Simulation summary

1. ZrTi4Nb3N8 (R3m), +1% uniaxial strain along [0001]: r²SCAN computed band gap 0.00 eV
2. ZrN2 (Fm-3m), at 6 GPa: PBE computed band gap 0.00 eV
3. tetragonal HfWO5 (I4mm, no. 107): revTPSS computed band gap 1.60 eV
4. BiSbTe3, nanosheet, isotropic in-plane strain of +1.5%: PBE computed band gap 0.69 eV
5. hexagonal W2Ni3Si (P63/mmc, no. 194), uniaxial [0001] strain of -0.5%: r2SCAN+rVV10 computed band gap 0.00 eV
6. tetragonal BiRuO3 (P4mm, no. 99): rSCAN computed band gap 0.00 eV
7. rhombohedral LaScB2Se6 (R-3, no. 148), lattice fixed to that of LaScB2S6: r²SCAN computed band gap 1.73 eV
8. cubic CaMgGe (F-43m, no. 216), (111) biaxial strain, ε_∥ = -3%, ε_⊥ = 0: GW (G₀W₀@PBE) computed band gap 1.04 eV